Calculated properties

NbHf2TiO8 (space group P2), -1.5% uniaxial strain along [010] by DFT (r2SCAN) (remark: doubtful: the average over energy may be far from the value at the Fermi level itself, and can even change the other way) => N(E) within ~0.4 eV of EF 0.238 states/eV per atom, spin polarisation in the vicinity of the Fermi level 80.69 %
Cu7Ag2Pd3 (space group P-4m2) by AM05 (remark: doubtful) => N(E) within ~0.4 eV of EF 0.341 states/eV per atom
TaTiC2 (space group P2/m) by DFT (r2SCAN) => N(E) within ~0.4 eV of EF 0.272 states/eV per atom
Al3Zr4C6 (space group P6_3/mmc), -1.5% uniaxial strain along [0001] by DFT-PBEsol => N(E) within ~0.4 eV of EF 0.095 states/eV per atom, E(ε) − E(0) 3.087 meV per atom, applied uniaxial stress (σ > 0 for tension) -5.261 GPa
Rh5B4 (space group P63/mmc), at 6 GPa by DFT-PBEsol => N(E) within ~0.4 eV of EF 0.320 states/eV per atom
VO2 (vanadium dioxide) (space group Pmc2_1), +4.5% biaxial strain in the (001) plane, other dimensions held by DFT (LDA) (remark: not the ground state) => N(E) within ~0.4 eV of EF 0.836 states/eV per atom, largest atomic spin magnetic moment 0.858 Bohr magnetons
In4Cu3Ni5 (space group P3m1), -2% uniaxial strain along [0001] by DFT-PBEsol => N(E) within ~0.4 eV of EF 0.533 states/eV per atom, E(ε) − E(0) 3.892 meV per atom, applied uniaxial stress (σ > 0 for tension) -4.575 GPa
Sn6Cu5Au (space group C2/m) by TPSS => N(E) within ~0.4 eV of EF 0.345 states/eV per atom
Hf6O (space group P-31c) by DFT (r2SCAN) => N(E) within ~0.4 eV of EF 0.507 states/eV per atom
AlB6As7 (space group Fmm2) by GFN1-xTB (tight binding) => N(E) within ~0.4 eV of EF 0.061 states/eV per atom
MoW2TaSe8 (space group Pmm2), +2% biaxial strain in the (010) plane, other dimensions held by DFT (LDA) (remark: doubtful) => N(E) within ~0.4 eV of EF 0.255 states/eV per atom
Ti2VHfO8 (space group Cmmm), -1.6% uniaxial strain along [100] by vdW-DF-C09 (remark: doubtful) => N(E) within ~0.4 eV of EF 0.272 states/eV per atom, spin polarisation in the vicinity of the Fermi level 91.48 %